- cubic dicerium trioxide: r²SCAN+U and HSE06 frequency of the most intense IR-active phonon 285 cm⁻¹, absolute infrared intensity of the most intense band 1695 km/mol, total infrared absorption intensity 4339 km/mol, maximum polar-mode LO frequency ωLO 540 cm⁻¹
- BaSi6ON8 [Imm2]: r2SCAN frequency of the most intense IR-active phonon 853 cm⁻¹, absolute infrared intensity of the most intense band 3960 km/mol, total infrared absorption intensity 19411 km/mol, maximum polar-mode LO frequency ωLO 1238 cm⁻¹
- MoO3 [P63/m]: r2SCAN frequency of the most intense IR-active phonon 526 cm⁻¹, absolute infrared intensity of the most intense band 1698 km/mol, total infrared absorption intensity 3878 km/mol, maximum polar-mode LO frequency ωLO 1053 cm⁻¹
- NaAl(CO3)(OH)2 (sodium aluminum hydroxycarbonate) [Imma]: r2SCAN frequency of the most intense IR-active phonon 3384 cm⁻¹, absolute infrared intensity of the most intense band 1946 km/mol, total infrared absorption intensity 8485 km/mol, maximum polar-mode LO frequency ωLO 3470 cm⁻¹
- Mg6PdO8 [Fm-3m]: r2SCAN frequency of the most intense IR-active phonon 426 cm⁻¹, absolute infrared intensity of the most intense band 5023 km/mol, total infrared absorption intensity 7817 km/mol, maximum polar-mode LO frequency ωLO 690 cm⁻¹
- Ba2BiInSe5 [Cmc21]: r²SCAN+rVV10 and r²SCAN frequency of the most intense IR-active phonon 72 cm⁻¹, absolute infrared intensity of the most intense band 344 km/mol, total infrared absorption intensity 2141 km/mol, maximum polar-mode LO frequency ωLO 238 cm⁻¹
- Gd2GeO5 [Pnma]: r²SCAN and HSE06 frequency of the most intense IR-active phonon 275 cm⁻¹, absolute infrared intensity of the most intense band 1690 km/mol, total infrared absorption intensity 6171 km/mol, maximum polar-mode LO frequency ωLO 831 cm⁻¹
- CdSe [P42/mnm]: r²SCAN+rVV10 and r²SCAN frequency of the most intense IR-active phonon 159 cm⁻¹, absolute infrared intensity of the most intense band 108 km/mol, total infrared absorption intensity 304 km/mol, maximum polar-mode LO frequency ωLO 221 cm⁻¹ [expt.: CdSe (P63mc): zone-centre LO phonon 210 cm⁻¹]
- Hf2Ni2AlBi [I-42d]: r2SCAN frequency of the most intense IR-active phonon 212 cm⁻¹, absolute infrared intensity of the most intense band 391 km/mol, total infrared absorption intensity 1758 km/mol, maximum polar-mode LO frequency ωLO 315 cm⁻¹
- Hf3O3N2 [Cmcm]: r2SCAN frequency of the most intense IR-active phonon 449 cm⁻¹, absolute infrared intensity of the most intense band 4058 km/mol, total infrared absorption intensity 11293 km/mol, maximum polar-mode LO frequency ωLO 780 cm⁻¹
- Mg2Pt3O8 [C2/m]: r2SCAN frequency of the most intense IR-active phonon 512 cm⁻¹, absolute infrared intensity of the most intense band 1346 km/mol, total infrared absorption intensity 6815 km/mol, maximum polar-mode LO frequency ωLO 722 cm⁻¹
- Li3VO4·8H2O [P1]: r²SCAN+rVV10 and r²SCAN frequency of the most intense IR-active phonon 3101 cm⁻¹, absolute infrared intensity of the most intense band 6062 km/mol, total infrared absorption intensity 44534 km/mol, maximum polar-mode LO frequency ωLO 3350 cm⁻¹
- Rb2RhF6 [P-3m1]: r²SCAN and HSE06 frequency of the most intense IR-active phonon 577 cm⁻¹, absolute infrared intensity of the most intense band 868 km/mol, total infrared absorption intensity 1546 km/mol, maximum polar-mode LO frequency ωLO 631 cm⁻¹
- K2Te2O5 (potassium pyrotellurite) [P21/c]: r2SCAN frequency of the most intense IR-active phonon 626 cm⁻¹, absolute infrared intensity of the most intense band 812 km/mol, total infrared absorption intensity 5086 km/mol, maximum polar-mode LO frequency ωLO 787 cm⁻¹
- Cu2MgF8 [P21/c]: r2SCAN frequency of the most intense IR-active phonon 648 cm⁻¹, absolute infrared intensity of the most intense band 643 km/mol, total infrared absorption intensity 2274 km/mol, maximum polar-mode LO frequency ωLO 716 cm⁻¹
- NaZnPO4 (sodium zinc orthophosphate) [P21/c]: r2SCAN frequency of the most intense IR-active phonon 1043 cm⁻¹, absolute infrared intensity of the most intense band 874 km/mol, total infrared absorption intensity 3566 km/mol, maximum polar-mode LO frequency ωLO 1161 cm⁻¹
- Sc2W3O12 (scandium tungstate) [Pbcn]: r2SCAN frequency of the most intense IR-active phonon 830 cm⁻¹, absolute infrared intensity of the most intense band 2648 km/mol, total infrared absorption intensity 17971 km/mol, maximum polar-mode LO frequency ωLO 1023 cm⁻¹
- GaAlP2 [P-4m2]: r2SCAN frequency of the most intense IR-active phonon 438 cm⁻¹, absolute infrared intensity of the most intense band 732 km/mol, total infrared absorption intensity 1650 km/mol, maximum polar-mode LO frequency ωLO 477 cm⁻¹
- SrCoF4 [I41/a]: r²SCAN+U and HSE06 frequency of the most intense IR-active phonon 421 cm⁻¹, absolute infrared intensity of the most intense band 481 km/mol, total infrared absorption intensity 1296 km/mol, maximum polar-mode LO frequency ωLO 511 cm⁻¹
- FeV(PO4)2F2 [P-1]: r²SCAN+U and HSE06 frequency of the most intense IR-active phonon 824 cm⁻¹, absolute infrared intensity of the most intense band 5052 km/mol, total infrared absorption intensity 22267 km/mol, maximum polar-mode LO frequency ωLO 1241 cm⁻¹
- Ba5SrO6 [C2/m]: r2SCAN frequency of the most intense IR-active phonon 115 cm⁻¹, absolute infrared intensity of the most intense band 2300 km/mol, total infrared absorption intensity 8790 km/mol, maximum polar-mode LO frequency ωLO 418 cm⁻¹
- SrLaCuTeS2 [Cmcm]: r²SCAN+rVV10 and r²SCAN frequency of the most intense IR-active phonon 200 cm⁻¹, absolute infrared intensity of the most intense band 725 km/mol, total infrared absorption intensity 1824 km/mol, maximum polar-mode LO frequency ωLO 290 cm⁻¹
- Co2(TeO3)Cl2 [P21/m]: r²SCAN+U+rVV10 and HSE06 frequency of the most intense IR-active phonon 696 cm⁻¹, absolute infrared intensity of the most intense band 825 km/mol, total infrared absorption intensity 3842 km/mol, maximum polar-mode LO frequency ωLO 790 cm⁻¹
- Ba3Mn2RuO9 [R3m]: r²SCAN+U and HSE06 frequency of the most intense IR-active phonon 506 cm⁻¹, absolute infrared intensity of the most intense band 4385 km/mol, total infrared absorption intensity 17426 km/mol, maximum polar-mode LO frequency ωLO 740 cm⁻¹